rev-vdW-DF2 run on reaction Ru(C2H5)Cp(CO)2* + O* → Ru(CH3CH)Cp(CO)2* + OH* on Ru(10-11) finished: C-H distance in the transition state (breaking bond) = 1.45 Å, H-O distance in the transition state (forming bond) = 1.33 Å, magnitude of the transition state's imaginary frequency (rigid slab) = 1499 cm-1, net Bader charge on the adsorbate in the transition state = -1.66 e, zero-point correction to the forward barrier = -0.13 eV